{"compound": "SiCl4* → SiCl3* + Cl* on Si-terminated tetragonal MoSi2(112) with 8.1 Cl/nm² preadsorbed", "system": "1.24 nm² cell", "method": "harmonic transition-state theory on rev-vdW-DF2", "remark": "this method missed its lab check on clean surfaces' barriers; the layer has a lower arrangement that the search missed; the saddle has no imaginary mode on a rigid slab; the surface itself rearranges; the layer rearranges into a higher form than its reference, and a lower one may exist; may include a further rebuilding of the surface; the saddle is mainly another motion than the bond's breaking; may be too fast, as any rise to the separated fragments isn't counted", "log10(reaction probability per collision from the gas) at 300 °C, site blocking by the layer ignored": -22.6}
{"compound": "Ti(0001) with 0.8 Br per nm² on its terrace", "system": "etch step *Ti + *Br → TiBr(g) (the Ti is an adatom, and takes Br from the terrace), 1.19 nm² cell", "method": "r2SCAN+rVV10", "remark": "not checked against measurements; r2SCAN+rVV10's magnetism here may be an artefact; the open-shell product is less sure", "ΔE_r for forming the separated products [eV]": 4.56, "energy of the desorbed gaseous product relative to its adsorbed state [eV]": 4.59}